## Al5CuTi (R3m), neutral O in an interstitial position, 28-atom simulation cell, with respect to the elemental phases
MACE-MPA-0 (machine-learned potential) results
E_f: -3.7 eV

## YSI (Pmmn), atomically thin sheet, 1-layer
HSE06+D3 results
valence band maximum below the vacuum level: 7.3 eV

## Ag2Nb2SeS5 (Cm)
hybrid DFT (HSE06) results
remark: doubtful: it includes the strain energy of another functional's geometry
heat of formation: -0.7 eV atom⁻¹

## In2LaCsBr6 (R3), neutral Cs vacancy defect, 40-atom simulation cell, with respect to the elemental phases
PET-OMat-S (machine-learned potential) results
E_f: 2.9 eV

## V2FeBaAgNaO8 (P3m1)
DFT (r2SCAN) results
remark: doubtful: the cell and its end members may not have kept one structure
mixing energy relative to Na2BaFeV2O8 and Ag2BaFeV2O8 in the P-3m1 structure: 59.85 meV atom⁻¹

## CuCo4Ru3 (Cm)
hybrid DFT (HSE06) results
density of states within about 0.4 eV of the Fermi energy: 0.495 states/eV per atom
spin polarisation near the Fermi level: -20.30 %
maximum atom-resolved spin moment: 2.148 μB

## Au2Cu3 (I4/mmm), (110) surface, 8.6 Å film
DFT (PBEsol) results
density of states within about 0.2 eV of the Fermi energy: 0.322 states/eV per atom

## Zn6S3Se2Te (Cm), neutral S vacancy defect (site 1 of 3), 36-atom simulation cell, with respect to the elemental phases
DFT (LDA) results
remark: doubtful: it includes the strain energy of another functional's geometry
E_f: 4.3 eV

## Ga6N3P2As (C222)
DFT (r2SCAN) results
cell parameter a: 5.031 Å
b: 14.83 Å
c: 5.012 Å

## SrBa4Te5 (R-3m), Se at the Te position (site 2 of 3), 1 of 20 replaced
WC results
calculated width of the largest electronic gap close to E_F: 2.057 eV
calculated occupied-unoccupied gap: 2.057 eV

## FeMnBaAs2 (I-4m2)
r²SCAN+rVV10 results
calculated band-gap energy: 0.0 eV

## GeS2O8 (C2/m), Cl at the O position (site 3 of 3), 1 of 24 replaced
DD-r²SCANH results
remark: doubtful
calculated width of the largest electronic gap close to E_F: 4.175 eV

## Bi2ScZr3La4Sb2 (C2)
DFT (r2SCAN) results
heat of formation: -0.8 eV atom⁻¹

## V3Ru2Ga2 (R-3m)
DFT (PBEsol) results
remark: without LO-TO splitting
top zone-centre optical mode: 293 cm^-1

## Al2GaP3 (P63mc), neutral P vacancy defect (next to 3 Al and 1 Ga), periodic cell with 36 atoms
MVS results
remark: doubtful: the moment doesn't fit the electron count, so bands are partly filled on this k-mesh
net spin magnetic moment per cell: 1.116 μB
maximum atom-resolved spin moment: 0.138 μB

## Al2GaAs2Sb (Imm2), (010) facet, 12.4-Å-thick slab
DFT (PBEsol) results
electron affinity: 4.2 eV

## V3Ru (Cmcm)
WC results
remark: doubtful: it includes the strain energy of another functional's geometry
heat of formation: -0.3 eV atom⁻¹

## tetragonal antiperovskite Li2HOCl, neutral Cl vacancy defect, 40-atom simulation cell, with respect to the elemental phases
vdW-DF2 results
remark: doubtful: it includes the strain energy of another functional's geometry
E_f: 5.3 eV

## NbTaHf2Ge2 (Immm), (100) facet, 5.7-Å-thick slab
DFT (PBEsol) results
density of states within about 0.2 eV of the Fermi energy: 1.086 states/eV per atom

## NbK2Cl6 (P-3m1)
r²SCAN+SOC results
atomic volume: 27 Å^3/atom

## Sb4SeTe5 (Imm2), neutral Sb vacancy (site 2 of 4), 30-atom cell
hybrid DFT (HSE06) results
remark: doubtful: the cells may differ in a second way, such as a distortion that only some of them made, so their differences needn't come from the stated change
density of states within about 0.4 eV of the Fermi energy: 0.408 states/eV per atom

## Pd7Ag6 (R-3m), neutral Ag vacancy (8-fold site), 52-atom cell, Pd-rich
r²SCAN+SOC results
remark: doubtful: it includes the strain energy of another functional's geometry
E_f: 1.2 eV

## Mg3Ca (P63/mmc), (10-11) facet, 15.7-Å-thick slab
PBEsol+D3(BJ) results
workfunction: 3.5 eV

## Al3Pt12Ta (P4/mmm)
DFT (PBEsol) results
density of states within about 0.4 eV of the Fermi energy: 0.438 states/eV per atom